Calculated properties

Calculations on dissolved Os in Au in Fm-3m with PBEsol on r²SCAN geometries (remark: the same calculation in r2SCAN missed its lab check on differences between solutes; a moment differs between the k-meshes; this route is in doubt) yield an equilibrium activation enthalpy of vacancy-assisted diffusion, with its most stable site as the zero of energy of 2.46 eV. With RPBE on r²SCAN geometries, we obtain for dissolved Os in Mo in Im-3m (remark: the same calculation in r2SCAN missed its lab check on differences between solutes) an equilibrium activation enthalpy of vacancy-assisted diffusion, with its most stable site as the zero of energy of 3.61 eV. Calculations on Mg solute in rhenium (Re) in P6₃/mmc, No. 194 with RPBE on r²SCAN geometries (remark: the same calculation in r2SCAN missed its lab check on differences between solutes) yield an equilibrium activation enthalpy of vacancy-assisted diffusion, with its most stable site as the zero of energy of 4.51 eV. Calculations on Al solute in silver (Ag) in Fm3̄m, No. 225 with DFT (r2SCAN) (remark: this method missed its lab check on differences between solutes) yield an equilibrium activation enthalpy of vacancy-assisted diffusion, with its most stable site as the zero of energy of 1.31 eV. Calculations on Pt solute in tungsten (W) in Pm3̄n, No. 223 with optB86b-vdW on r²SCAN geometries (remark: the same calculation in r2SCAN missed its lab check on differences between solutes) yield an equilibrium activation enthalpy of vacancy-assisted diffusion, with its most stable site as the zero of energy of 6.62 eV.